Simulation summary

BSe in P3̄m1 / r²SCAN+D4 / harmonic mean of the directional hole effective masses 0.595 m_e
(101) scheelite-type YVO₄ surface in I4₁/a, t_film = 4.6 Å / r2SCAN meta-GGA / calculated band gap 3.85 eV [experiment: bulk YVO4 (I41/amd): band gap = 3.7 eV (host lattice of activated phosphor)]
(010) Cs₂CaCd₂S₄ surface in C2/m, t_film = 6.3 Å / r2SCAN meta-GGA (remark: doubtful: the cell's symmetry or starting geometry may have kept it from a lower structure) / EA 2.33 eV
Sr3GeO in Pnma / PBEsol+D3 (remark: doubtful: it includes the strain energy of another functional's geometry) / enthalpy of formation -1.68 eV/atom